Computed values

[PET-OMat-S (machine-learned potential)] CaRhGa3(100) surface [I4mm, tetragonal], 12.6 Å film: specific surface energy = 0.79 J m-2
[r2SCAN+D3(BJ)-ATM] K2Na2HgAs2(11-20) surface [R-3m, rhombohedral], 5.3 Å film: specific surface energy = 0.32 J m-2